formula	theory	shortest Si-N distance (centre to ligand) [Å]	longest Si-N distance (centre to ligand) [Å]	intrinsic atomic orbital charge on the central Si [e]	Bader charge on the central Si [e]
gaseous Si(NHMe)(NMe2)3	PBE0-D3(BJ)	1.715	1.718	1.50	3.16